First-principles data

Calculations on AlB4Sb5 (space group R3m, No. 160) with WC (remark: doubtful: it includes the strain energy of another functional's geometry) yield a formation energy of 0.39 eV per atom.

Calculations on LaAu2ZnGa (space group F222, No. 22) with PBEsol (remark: doubtful) yield a lattice constant c of 11.05 Å.

Calculations on Ca2CoZnO2Se2 (space group P3m1, No. 156) with HLE17 (remark: not the ground state) yield a theoretical band gap of 1.09 eV.

Calculations on ordered Hf0.5Zr0.5RuAs (space group P-4m2, No. 115) with HSE06 yield a bulk modulus of 168 GPa.

With optPBE-vdW, we obtain for RbHS (rubidium hydrogen sulfide) (space group R3m, No. 160) a theoretical smallest direct gap of 3.093 eV.

Calculations on PtMnTe4 (space group P2/m, No. 10) with r²SCAN+rVV10 (remark: not the ground state; without LO-TO splitting) yield a highest zone-center phonon frequency of 212 cm⁻¹.

Calculations on ordered Ga0.8Al0.2As (space group I-4, No. 82) with r²SCAN yield a lowest optical phonon at the zone centre (negative if imaginary) of 95.09 cm⁻¹.

With r²SCAN, we obtain for AlBNP (space group Pmc2_1, No. 26) a shear modulus (Hill average) of 95.88 GPa, a Young's modulus (Hill average) of 242.8 GPa, a Poisson's ratio (Hill average) of 0.266, a longitudinal speed of sound in a polycrystal of 10.06 km/s and a transverse speed of sound in a polycrystal of 5.678 km/s.